Computed values

Co6 F7 O5 (P1, #1); r2SCAN+U; electron mass (at 22° from [1−1−1]): 2.1 m_e; electron mass (at 27° from [1−10]): 3.1 m_e; electron mass (at 24° from [110]): 7.5 m_e
Au4 In1 Mg5 (P4/mmm, #123); DFT (r2SCAN); shear modulus: 26.4 GPa; Young's modulus: 70.8 GPa; Poisson ratio: 0.34; density: 9.16 g/cm³; hydrostatic bulk modulus: 74.2 GPa; universal anisotropy index: 1.4
Nb1 P1 V1 (Pnma, #62); DFT (r2SCAN); elastic constant (C11): 367 GPa; elastic constant (C12): 194 GPa; elastic constant (C13): 135 GPa; elastic constant (C22): 329 GPa; elastic constant (C23): 145 GPa; elastic constant (C33): 397 GPa
Bi4 Mg1 Rh2 (R-3m, #166); r2SCAN+rVV10; states at Fermi level with spin-orbit coupling: 0.53 per eV per atom
Ga1 Pd4 Sb3 Sr2 (P-4m2, #115); DFT (r2SCAN); wavelength (dip in reflectance): 430 nm; reflectance (dip in reflectance): 23 %
Co5Ni4Rh (P1); DFT (r2SCAN); net magnetic moment: 1.32 μB per atom
C18H12BrN5O (P-1); r2SCAN+rVV10 shifted to the HSE06 gap; onset of direct absorption at 1 per μm: 4.18 eV; theoretical onset above band gap: 0.06 eV; onset of direct absorption at 10 per μm: 4.21 eV; direct absorption at 589 nm: 0.00 per μm; efficiency of an ideal solar cell 0.5 μm thick by direct absorption: 0.0 %
Ag3PtRh3O8 (C2/m); DFT (r2SCAN); shear modulus: 31.1 GPa; Young's modulus: 86.7 GPa; Poisson ratio: 0.39; density: 7.78 g/cm³; hydrostatic bulk modulus: 136 GPa; universal anisotropy index: 8.7
Ag6 La1 Sr5 (Immm, #71); DFT (r2SCAN); nearest neighbours (La–Ag): 3.24 Å; nearest neighbours (Sr–Ag): 3.32 Å
Ir1 La3 Te2 (Fddd, #70); hybrid DFT (HSE06); theoretical band gap: 0.00 eV
C10H7BF2N2O2 (P-1); r2SCAN+rVV10; shear modulus: 5.1 GPa; Young's modulus: 13.5 GPa; Poisson ratio: 0.33; density: 1.68 g/cm³; hydrostatic bulk modulus: 11.7 GPa; universal anisotropy index: 5.9
Fe1 Sn2 Y2 (C2/m, #12); DFT (r2SCAN); volume: 24.2 Å³ per atom